| crystal | symmetry | system | method | remark | result |
|---|---|---|---|---|---|
| Pt2Ni | I41/amd | (001) surface, 17.1 Å film | DFT-PBEsol | - | density of states within about 0.2 eV of the Fermi level 1.600 states/eV per atom; spin polarisation near the Fermi level -40.49 %; largest spin moment on one atom 0.810 μB |
| InRh₈(100) | #139 | 8.1 Å thick film | DFT-PBEsol | - | density of states within about 0.2 eV of the Fermi level 1.778 states/eV per atom |
| Rh₂MnTi(110) | #123 | 4.3 Å thick film | DFT-PBEsol | doubtful | density of states within about 0.2 eV of the Fermi level 0.841 states/eV per atom; spin polarisation near the Fermi level 18.68 % |
| Mg2Ir3Sb | - | (10-10) film, about 8 Å thick (on the ordered crystal's own axes), with Cd for the outermost Mg | DFT-HSE06 | - | density of states within about 0.2 eV of the Fermi level 0.466 states/eV per atom |
| Cr₂Ti₂C₃ | #12 | - | DFT (LDA) | - | density of states within about 0.2 eV of the Fermi level 0.676 states/eV per atom |
| RhZnLaGe₂(100) | #119 | 4.2 Å thick film | DFT-PBEsol | doubtful | density of states within about 0.2 eV of the Fermi level 0.684 states/eV per atom |
| AuNbZr₂(110) | #123 | 9.7 Å thick film | DFT-r2SCAN | - | density of states within about 0.2 eV of the Fermi level 1.125 states/eV per atom |
| BaSrF2 | - | (11-20) film, about 9 Å thick (on the ordered crystal's own axes) | DFT-PBEsol | - | density of states within about 0.2 eV of the Fermi level 0.332 states/eV per atom |
| Zn₂Lu(110) | #74 | 9.1 Å thick film | DFT-HSE06 | - | density of states within about 0.2 eV of the Fermi level 0.474 states/eV per atom |
| CaIrP | - | (100) film, about 8 Å thick (on the ordered crystal's own axes), with La for the outermost Ca | DFT (LDA) | - | density of states within about 0.2 eV of the Fermi level 0.551 states/eV per atom |
| Ag₂Au₆Ge(010) | #65 | 7.0 Å thick film | EV93 | - | density of states within about 0.2 eV of the Fermi level 0.367 states/eV per atom |
| L12 Cu₃Au(311) | #221 | 4.5 Å thick film | DFT-HSE06 | - | density of states within about 0.2 eV of the Fermi level 0.275 states/eV per atom |
| Ag₂AuSiSe₄ | #121 | - | DFT-r2SCAN | - | density of states within about 0.2 eV of the Fermi level 0.654 states/eV per atom |
| NiRh₄(001) | #71 | 6.6 Å thick film | DFT-r2SCAN | - | density of states within about 0.2 eV of the Fermi level 1.062 states/eV per atom; spin polarisation near the Fermi level -4.31 %; largest spin moment on one atom 1.047 μB |
| PdBaP(11-20) | #187 | 10.4 Å thick film | DFT (LDA) | - | density of states within about 0.2 eV of the Fermi level 0.821 states/eV per atom |
| YCa₄Se₅(110) | #87 | 13.0 Å thick film | DFT (LDA) | - | density of states within about 0.2 eV of the Fermi level 0.262 states/eV per atom |